Computed values

GeP2 (germanium diphosphide) in Pa-3 by DFT (LDA) -> DOS near EF (about ±0.4 eV) 0.236 states/eV per atom
TiVGe in P4/nmm by DFT (LDA) -> DOS near EF (about ±0.4 eV) 0.617 states/eV per atom
AlInTe2 in P4/mmm by OFR2 -> DOS near EF (about ±0.4 eV) 0.388 states/eV per atom, enthalpy of mixing ΔH_mix from the Fm-3m end members InTe and AlTe 36.05 meV per atom
Al6Nb2Ni3Rh in I4mm, under 20 GPa pressure by optB86b-vdW -> DOS near EF (about ±0.4 eV) 0.433 states/eV per atom
Cu3HfSe4 in P-43m by HSEsol -> DOS near EF (about ±0.4 eV) 0.622 states/eV per atom
NZr3 in P6322 by r2SCAN+SOC -> DOS near EF (about ±0.4 eV) 0.634 states/eV per atom
Mg3InSc4Ni2 in Amm2 by r2SCAN+rVV10 -> DOS near EF (about ±0.4 eV) 0.532 states/eV per atom
CuCN2 (copper(II) cyanamide) in P21/c by r2SCAN+rVV10 -> DOS near EF (about ±0.4 eV) 0.416 states/eV per atom, Hill-averaged shear modulus GH 35.05 GPa, isotropic Young's modulus in the Voigt–Reuss–Hill (VRH) scheme 94.63 GPa, highest Gamma-point phonon wavenumber of the calculated cell 1982 1/cm, Poisson's ratio (Voigt–Reuss–Hill average) 0.350, longitudinal acoustic velocity (polycrystalline average) 5.944 km/s
L10 MnPd, under biaxial strain of +1% in the (001) plane, other dimensions fixed by DFT-HSE06 -> DOS near EF (about ±0.4 eV) 0.245 states/eV per atom, highest Gamma-point phonon wavenumber of the calculated cell 201.8 1/cm, maximum local spin moment 4.541 μB, elastic strain energy 2.377 meV per atom, average of the two in-plane principal stresses (tension taken as positive) 2.431 GPa; vs observed: unstrained MnPd (CuAuI type, P4/mmm): ordered moment = 4.4 μB (for Mn, 298 K, neutron diffraction)
Ta3NbSe8 in R3m by rVV10 -> DOS near EF (about ±0.4 eV) 0.663 states/eV per atom, highest Gamma-point phonon wavenumber of the calculated cell 249.7 1/cm
RhSi2 in Fm-3m by DFT-HSE06 -> DOS near EF (about ±0.4 eV) 0.231 states/eV per atom
Al3BaMg in F222 by DFT-r2SCAN -> DOS near EF (about ±0.4 eV) 0.339 states/eV per atom
LuTaSe4 in C2/c by DFT-PBEsol -> DOS near EF (about ±0.4 eV) 0.108 states/eV per atom, Hill-averaged shear modulus GH 31.08 GPa, isotropic Young's modulus in the Voigt–Reuss–Hill (VRH) scheme 81.34 GPa, highest Gamma-point phonon wavenumber of the calculated cell 265.8 1/cm, Poisson's ratio (Voigt–Reuss–Hill average) 0.308, longitudinal acoustic velocity (polycrystalline average) 3.749 km/s
AgV5 in P2/m by r2SCAN+SOC -> DOS near EF (about ±0.4 eV) 0.970 states/eV per atom
L12 TiPd3 in Pm-3m by DFT-r2SCAN -> DOS near EF (about ±0.4 eV) 0.815 states/eV per atom
Cr3MoRu2 in R-3m by revTPSS -> DOS near EF (about ±0.4 eV) 0.809 states/eV per atom
CGe2Si in P3m1 by optPBE-vdW -> DOS near EF (about ±0.4 eV) 0.156 states/eV per atom
ordered Ba0.5Sr0.5NiO3 in Fm-3m by LAK (remark: doubtful) -> DOS near EF (about ±0.4 eV) 0.770 states/eV per atom, spin polarization near the Fermi level -43.95 %
PbO2 (plumbic oxide) in I41/amd by revTPSS -> DOS near EF (about ±0.4 eV) 0.745 states/eV per atom
HfMgSc2 in Cmmm by DFT-HSE06 -> DOS near EF (about ±0.4 eV) 0.722 states/eV per atom
Ag3AlSn2Sr6 in C2, under uniaxial strain of +1% in the [001] direction by DFT-PBEsol -> DOS near EF (about ±0.4 eV) 0.719 states/eV per atom, elastic strain energy 0.446 meV per atom, uniaxial tensile stress (negative in compression) 0.354 GPa
Mg2CdSc6Hg3 in Cmmm by MGGAC -> DOS near EF (about ±0.4 eV) 0.805 states/eV per atom
In4Al2NSb5 in Pm by r2SCAN+D4 -> DOS near EF (about ±0.4 eV) 0.142 states/eV per atom
ZrMo3Se2Te6 in P3m1 by rVV10 -> DOS near EF (about ±0.4 eV) 0.330 states/eV per atom, Hill-averaged shear modulus GH 16.53 GPa, isotropic Young's modulus in the Voigt–Reuss–Hill (VRH) scheme 43.29 GPa, second-order elastic constant C11 82.13 GPa, second-order elastic constant C12 42.27 GPa, second-order elastic constant C13 16.03 GPa
Nb6PdPt in Pm-3 by DFT (LDA) -> DOS near EF (about ±0.4 eV) 1.063 states/eV per atom, enthalpy of mixing ΔH_mix from the Pm-3n end members Nb3Pt and Nb3Pd -1.888 meV per atom
ordered Ba2Zn2Si0.5Ge0.5Pb in Imm2 by r2SCAN+rVV10 -> DOS near EF (about ±0.4 eV) 0.329 states/eV per atom, enthalpy of mixing ΔH_mix from the P-6m2 end members Ba2Zn2SiPb and Ba2Zn2GePb -0.228 meV per atom
Zn3Y6Al2In in Immm by DFT-PBEsol -> DOS near EF (about ±0.4 eV) 0.641 states/eV per atom, Hill-averaged shear modulus GH 40.01 GPa, isotropic Young's modulus in the Voigt–Reuss–Hill (VRH) scheme 100.2 GPa, Poisson's ratio (Voigt–Reuss–Hill average) 0.253, longitudinal acoustic velocity (polycrystalline average) 4.715 km/s, transverse wave speed cT in a polycrystalline solid 2.712 km/s
Ag2RuSc2 in I4/mmm by DFT (LDA) -> DOS near EF (about ±0.4 eV) 0.418 states/eV per atom
ordered InAs0.5Sb0.5 in C2/m by rev-vdW-DF2 -> DOS near EF (about ±0.4 eV) 0.496 states/eV per atom
ordered ZrNbSn0.5Ge0.5 in Cmcm by DFT-PBEsol -> DOS near EF (about ±0.4 eV) 0.572 states/eV per atom, Hill-averaged shear modulus GH 54.80 GPa, isotropic Young's modulus in the Voigt–Reuss–Hill (VRH) scheme 145.9 GPa, highest Gamma-point phonon wavenumber of the calculated cell 272.4 1/cm, Poisson's ratio (Voigt–Reuss–Hill average) 0.331, longitudinal acoustic velocity (polycrystalline average) 5.221 km/s
Au6Hg2Pt3Zn in Cmm2, under biaxial strain of +2% in the (100) plane, other dimensions fixed by DFT-PBEsol -> DOS near EF (about ±0.4 eV) 0.330 states/eV per atom, elastic strain energy 13.09 meV per atom, average of the two in-plane principal stresses (tension taken as positive) 5.844 GPa
theta-MnN in I4/mmm, +2.4% biaxial strain in the (001) plane by DFT-r2SCAN -> DOS near EF (about ±0.4 eV) 0.293 states/eV per atom, highest Gamma-point phonon wavenumber of the calculated cell 578.5 1/cm, maximum local spin moment 3.503 μB, elastic strain energy 12.70 meV per atom, average of the two in-plane principal stresses (tension taken as positive) 8.849 GPa; vs observed: unstrained MnN (θ, tetragonally distorted rocksalt, I4/mmm): ordered moment = 3.3 μB (for Mn, 298 K, neutron powder diffraction)